| Formula | Symmetry | System | Functional | Remark | Surface energy γ [J m-2] |
|---|---|---|---|---|---|
| NiTi2O5 | Cmcm | (001) surface, 4.9 Å film | LDA+U | doubtful: it includes the strain energy of another functional's geometry | 1.93 |
| FeRh2In (1 1 0) surface | #225 | 6.5 Å film | r²SCAN | - | 1.66 |
| PtNiO2 | R-3m | (11-20) surface, 8.5 Å film | HSE | not the ground state; doubtful: it includes the strain energy of another functional's geometry | 1.04 |
| LaAl3O6 (0 0 1) surface | #15 | 10.9 Å film | PBEsol+D3(BJ) | doubtful: it includes the strain energy of another functional's geometry | 2.07 |
| Mo4Rh5Zn (1 0 1) surface | #123 | 5.4 Å film | HSE | doubtful: it includes the strain energy of another functional's geometry | 2.77 |
| Y2HfRh2 (1 0 0) surface | #127 | 10.4 Å film | MACE-MPA-0 (machine-learned potential) | - | 1.38 |
| CrCo4 (1 1 0) surface | #87 | 11.6 Å film | SevenNet-0 (machine-learned potential) | - | 2.33 |
| In5P4Sb (0 1 0) surface | #44 | 10.6 Å film | HSE | - | 0.62 |
| Cd2P3I (0 1 0) surface | #15 | 9.3 Å film | PET-OMat-S+D3(BJ) (machine-learned potential) | - | 0.88 |
| PdSe (11-20) surface | #160 | 10.6 Å film | rMS-RPBEl | doubtful: it includes the strain energy of another functional's geometry | 0.31 |
| V4GaGeC2 (11-20) surface | #187 | 4.4 Å film | LDA | doubtful: it includes the strain energy of another functional's geometry | 2.86 |
| Rb2P2MnS6 (0 1 0) surface | #14 | 6.1 Å film | HSE | - | 0.11 |
| Pt2Cu3Al2 (11-20) surface | #160 | 4.1 Å film | BEEF-vdW | doubtful: it includes the strain energy of another functional's geometry | 1.48 |
| Cd2SSe (1 0 0) surface | #59 | 7.8 Å film | LDA | doubtful: it includes the strain energy of another functional's geometry | 0.79 |
| GaAlBi2 (1 1 0) surface | #122 | 9.0 Å film | PET-OMat-S (machine-learned potential) | - | 0.34 |
| ScPt2Si (0 1 0) surface | #63 | 4.9 Å film | PET-OMat-S (machine-learned potential) | - | 1.60 |